Within PW91, an ordered Si₀.₅Ge₀.₅O₂(100) slab in Cmmm (12.3 Å thick layer) is found to have a calculated smallest direct gap of 2.553 eV. Within GGA-PBEsol, the (110) surface plane of MgWO₄ (magnesium wolframate) in I4₁/amd (9.5 Å thick layer) is found to have an electron affinity of 3.4 eV. Within MS2, an In₃GaP₂As₂(010) slab in Cm (10.4 Å thick layer) is found to have an electron affinity of 4.2 eV. Within GGA-PBEsol, an ordered Sn₀.₇₅Si₀.₂₅(11-20) slab in P3m1 (6.6 Å film with H-terminated surfaces) is found to have an electron affinity of 3.4 eV.